Computed values

According to optB88-vdW//rev-vdW-DF2, the splitting of Ta(CH3)2Cl* into Ta(CH3)Cl* and CH3* on the Al3Ta(110) surface with aluminum as the outermost layer (remark: this method puts whole depositions too far uphill) has a reaction energy (each species adsorbed separately) of 0.03 eV.
At the r²SCAN+rVV10 level, rutile TiO2 with 1 Zn for Ti and 1 O vacancy in 12 formula units (lowest arrangement found, stress-free, space group Pm, the ideal rutile cell's axes a ≤ b) (remark: this method missed its lab check; the cell is polar, so this may be a frozen ferroelectric's response; undoped rutile TiO2 comes out much too soft) shows a soft-mode frequency along a of 78 cm-1, a soft-mode frequency along b of 78 cm-1, a soft-mode frequency along c of 40 cm-1, a soft-mode share of the ionic permittivity along a of 0.15, a soft-mode share of the ionic permittivity along b of 0.15 and a soft-mode share of the ionic permittivity along c of 0.29.
At the LDA level, anatase-type TiO2 containing 1 oxygen vacancy and 2 Ti-site Nd for every 8 formula units (lowest arrangement found, stress-free, space group P1, the ideal anatase cell's axes a ≤ b, single domain at 0 K and fixed strain) (remark: the same calculation in r2SCAN+rVV10 missed its lab check; the anatase cell is probably only metastable; the anatase cell is partly reconstructed) shows a mean static permittivity of 18.3, a static permittivity along a of 21.2, a static permittivity along b of 18.5 and a static permittivity along c of 15.1.
According to HSE06 ΔSCF on r²SCAN geometries, antisite N on the O sublattice complexed with antisite O on the N sublattice in sinoite (Si2N2O) (charge -2, atom: N with 3 Si at 1.68 to 1.79 Å, 2.3 Å from the defect) (remark: such values missed their lab check) has a core-level N 1s binding-energy shift (relative to the perfect crystal) of -2.30 eV.
According to ωB97X-D3(BJ), the gas-phase ligand-exchange reaction MoOCl3 + SiH2I2 → MoOCl2I + SiH2ClI has a Mo-Cl distance (reacting bond in the first reactant) of 2.24 Å, a Mo-Cl Mayer bond order (reacting bond in the first reactant) of 1.09, a Hirshfeld charge on the Mo in the first reactant of 0.76 e, a Si-I distance (reacting bond in the second reactant) of 2.41 Å, a Si-I Mayer bond order (reacting bond in the second reactant) of 1.18 and a Hirshfeld charge on the Si in the second reactant of 0.24 e.
According to PBEsol on r²SCAN geometries, Al_Ti in a-Ti42Si8N50 (mean over sites) (remark: not checked against measurements; a learned potential made the glass; some hops differ from the host atom's; sites were chosen for an easy hop of the host's atom) has a binding energy to a neighbouring Ti vacancy (positive if they attract) of 0.26 eV.
At the HSE06 on r²SCAN+rVV10 geometries level, TiO2:B,Ta (α-PbO2 type, 1 B_Ti + 1 Ta_Ti per 8 f.u.) (lowest arrangement found, stress-free, space group P1) (remark: not checked against measurements; the α-PbO2-type cell's phonons weren't tested) shows a calculated band gap of 4.3 eV.
At the r²SCAN+rVV10 level, F substituting for Se in free-standing monolayer 2H-WSe2 (remark: a lower bound, as the guest's own compounds aren't counted; not checked against measurements) shows a formation energy when neutral (W-rich, with F from F2 gas) of -1.35 eV and a formation energy when neutral (Se-rich, with F from F2 gas) of -0.54 eV.
According to r²SCAN with HSE06 band edges, Pd at the C position in β-SiC (with the pure elements as reservoirs) (remark: not converged with the cell's size; not checked against measurements) has a formation energy with Fermi level in mid gap of 3.53 eV and a most stable charge with Fermi level in mid gap of 2 e.
According to ωB97M-V/SMD//B3LYP-D4, the first transition state in the aqueous cleavage of the Si-N bond of Si(NHSiH3)2(NH2)-NH2 (a cluster model of silicon nitride) by acid hydrolysis with H3O⁺ (3 further explicit waters, etchant at 1 mol/L, associative path; at this point: Si-O forms) (remark: the vibrations don't confirm a saddle) has a Si-N Wiberg bond order (bond to the leaving group) of 0.82, an intrinsic atomic orbital charge on the central Si of 1.75 e, an intrinsic atomic orbital charge on the leaving N of -1.00 e and a Si-O Wiberg bond order (forming bond) of 0.11.
According to DD-PBE0 on r²SCAN+rVV10 geometries, CaZrO3 crystallized in a perovskite lattice ((110) film at +2% biaxial strain, space group Pnma) (remark: not checked against measurements) has a calculated band gap of 6.1 eV.
At the RPBE//rev-vdW-DF2 level, the reaction CCHC(O)CHCC* → CCCHCO* + CHC* on Mo(110) shows an activation barrier from the adsorbed reactant of 1.10 eV.
According to detailed balance with unit sticking on optB88-vdW//rev-vdW-DF2, IrF4 on the (211) surface of iridium (remark: the same calculation in rev-vdW-DF2 missed its lab check on binding energies; some starts fell apart, so it may be short-lived) has a log10 of the desorption rate constant in s⁻¹ (200 °C) of -18.3, a log10 of the desorption rate constant in s⁻¹ (300 °C) of -12.2 and a log10 of the desorption rate constant in s⁻¹ (400 °C) of -7.9.
At the PBEsol on r²SCAN geometries level, Ru diffusion by exchange with a vacancy in TaN (P-6m2) (on Ta's site, paired with a vacancy of Ta) (remark: not checked against measurements) shows a solute-vacancy binding energy (positive if they attract) of 1.26 eV.
At the harmonic transition-state theory on rev-vdW-DF2 level, the reaction Mo(N(CH3)2)2(NH)* + H* → Mo(N(CH3)2)(NH)* + HN(CH3)2* on Mo/N-terminated β-Mo2N(001) (remark: this method missed its lab check on barriers; the saddle is only one stage's, and another may be higher; DFT didn't follow the whole path) shows a log10 of the forward rate constant in s⁻¹ (200 °C, per site at unit coverages) of -5.4, a log10 of the forward rate constant in s⁻¹ (300 °C, per site at unit coverages) of -1.9, a log10 of the forward rate constant in s⁻¹ (400 °C, per site at unit coverages) of 0.5 and a log10 of the backward rate constant in s⁻¹ (300 °C, per site at unit coverages) of -0.6.
At the r2SCAN level, Sn on B's site in zinc-blende BP (F-43m) shows a distance from the Sn atom to its nearest neighbour, P (charge +1) of 2.30 Å and a displacement of the Sn atom from the lattice site (charge +1) of 0.05 Å.